Calculated properties

| Crystal | Symmetry | Theory | Magnetic moment [μB/atom] |
|---|---|---|---|
| CuK3O2F2 | Cmcm, No. 63 | r2SCAN+rVV10 | 0.00 |
| NaMnTe2 | Pc | r2SCAN | 0.00 |
| HgZnGeS4 | I-4 | r2SCAN | 0.00 |
| CsKSb | Pnma | r2SCAN+rVV10 | 0.00 |